First-principles data

## Pd₅TbSb in P4/mmm
r²SCAN results
remark: 4f levels left out
calculated energy band gap: 0.00 eV

## TaI₂Cl₂ in Immm
HSE06 results
calculated energy band gap: 2.00 eV

## ScSiS₃ in P3̄1m
HSE06 results
calculated energy band gap: 2.02 eV

## HfGa₁₂In₈La₁₁O₄₈ in F222
r2SCANh results
calculated energy band gap: 0.00 eV

## CrVO4-type VInO₄
an optimally tuned hybrid with spin-orbit coupling results
calculated energy band gap: 5.34 eV

## VIr₂Ti₆Sr₇O₂₄ in P1
HSE06 results
calculated energy band gap: 1.35 eV

## GeSi₇ in P4̄3m
r2SCAN+rVV10 results
calculated energy band gap: 0.54 eV

## Al₁₆Zn₁₅CdO₁₆N₁₆ in Cm
r2SCANh results
calculated energy band gap: 3.19 eV